Simulation summary

N-doped 4H-SiC (P6₃mc, 1.0×10²¹ cm⁻³, 2.08% of Si sites substituted), ordered array of neutral impurities on hexagonal (h) sites, 4 nearest-neighbor C, pure host's r2SCAN lattice, local symmetry 3m, spin-orbit coupling neglected by LAK on r2SCAN geometries (remark: not checked against measurements; another form is close in energy, and other methods may prefer it) -> computed mean energy of the lowest minority-spin impurity band in the gap (above the valence band edge) 0.30 eV, computed bottom of the lowest minority-spin impurity band in the gap (above the valence band edge) 0.15 eV, computed top of the lowest minority-spin impurity band in the gap (above the valence band edge) 0.50 eV, lowest in-gap impurity-band occupancy (minority spin) 100 %, share on N of the lowest minority-spin impurity band in the gap 23 %, lowest minority-spin in-gap IB weight on N's neighbors 26 %
3C-SiC (F-43m) at a substitutional In doping level of 7.6×10²⁰/cm³ (1.56% of C sites), periodic dopants in charge state q = 0, undoped lattice parameters from r2SCAN, w/o SOC by r2SCAN meta-GGA (remark: not checked against measurements) -> computed mean energy of the lowest minority-spin impurity band in the gap (above the valence band edge) 1.41 eV, computed bottom of the lowest minority-spin impurity band in the gap (above the valence band edge) 1.27 eV, computed top of the lowest minority-spin impurity band in the gap (above the valence band edge) 1.70 eV, lowest in-gap impurity-band occupancy (minority spin) 98 %, share on In of the lowest minority-spin impurity band in the gap 31 %, lowest minority-spin in-gap IB weight on In's neighbors 26 %
3C-SiC:Al (F-43m, [Al] = 1.5×10²¹ cm⁻³, 3.12% of C sites), periodic dopants in charge state q = 0, undoped lattice parameters from r2SCAN, w/o SOC by HSE06 on r2SCAN geometries (remark: not checked against measurements; the valence band edge is ill-defined) -> computed mean energy of the lowest minority-spin impurity band in the gap (above the valence band edge) 1.11 eV, computed bottom of the lowest minority-spin impurity band in the gap (above the valence band edge) 1.10 eV, computed top of the lowest minority-spin impurity band in the gap (above the valence band edge) 1.76 eV, lowest in-gap impurity-band occupancy (minority spin) 100 %, share on Al of the lowest minority-spin impurity band in the gap 22 %, lowest minority-spin in-gap IB weight on Al's neighbors 34 %
Si-substituted GaN (P63mc, N-site dopant fraction 6.25%, dopant concentration 2.7×10²¹ cm⁻³), periodic dopants in charge state q = 0, undoped lattice parameters from r2SCAN, w/o SOC by LAK on r2SCAN geometries (remark: not checked against measurements; the valence band edge is ill-defined) -> computed mean energy of the lowest minority-spin impurity band in the gap (above the valence band edge) 0.24 eV, computed bottom of the lowest minority-spin impurity band in the gap (above the valence band edge) -0.36 eV, computed top of the lowest minority-spin impurity band in the gap (above the valence band edge) 0.67 eV, lowest in-gap impurity-band occupancy (minority spin) 100 %, share on Si of the lowest minority-spin impurity band in the gap 22 %, lowest minority-spin in-gap IB weight on Si's neighbors 34 %
3C-SiC (F-43m) with Ga on 6.25% of the C sites (3.0×10²¹ cm⁻³), periodic array of neutral dopants, at the undoped r2SCAN lattice, no spin-orbit coupling by LAK on r2SCAN geometries (remark: not checked against measurements; its carriers are neither clearly free nor bound; the valence band edge is ill-defined) -> computed mean energy of the lowest minority-spin impurity band in the gap (above the valence band edge) 0.84 eV, computed bottom of the lowest minority-spin impurity band in the gap (above the valence band edge) 0.64 eV, computed top of the lowest minority-spin impurity band in the gap (above the valence band edge) 1.53 eV, lowest in-gap impurity-band occupancy (minority spin) 97 %, share on Ga of the lowest minority-spin impurity band in the gap 33 %, lowest minority-spin in-gap IB weight on Ga's neighbors 29 %